DFT results

PBE0-D3(BJ) run on gaseous B(iPr)3 finished: B-C distance (centre to ligand) = 1.580 Å, intrinsic atomic orbital charge on the central B = 0.37 e, Bader charge on the central B = 1.96 e
DFT (LDA) run on anatase TiO₂/SiO₂ (001) superlattice, 3 and 1 cation planes in turn, stress-free, space group C2, the ideal anatase cell's axes a ≤ b (remark: the same calculation in r2SCAN+rVV10 missed its lab check) finished: soft-mode frequency along a = 468 cm-1, soft-mode frequency along b = 468 cm-1, soft-mode frequency along c = 451 cm-1, soft-mode share of the ionic permittivity along a = 0.18, soft-mode share of the ionic permittivity along b = 0.18, soft-mode share of the ionic permittivity along c = 0.67